Calculated properties

Crystal	Symmetry	Case	Method	Result
Nd2PdO4	Cmce	(111) surface	DFT-r2SCAN	surface energy per unit area 1.23 J m⁻²
CaO	-	-	r2SCAN+U, scaled to measurement	r2SCAN+U-derived photon energy of Mn(II) emission 2.05 eV
CdGaAl3Sb4Se	R3m	-	r2SCAN+rVV10	computed band gap Eg 0.96 eV
TiS5	Cmcm	-	r2SCAN+D4	energy per unit area required to peel a layer from the bulk 15.7 meV Å⁻²; E_exf (no vdW term) 4.38 meV Å⁻²
olivine-type Mg2GeS4	-	Li replacing Mg	derived from HSE06, and from the study of a defect (r2SCAN, against HSE06's band edges)	energy separation between the dopant's acceptor level and the closer band edge 0.86 eV
monoclinic Pt3Si (110) surface	-	-	DFT-r2SCAN	adsorption energy of intact H2O (r²SCAN) -0.47 eV
InSn3Bi	P21/m	-	r2SCAN+rVV10	V/N 28.8 Å³/atom
MnPt8Ga7Sn8	F-43m	-	DFT-r2SCAN	E_f -0.54 eV/atom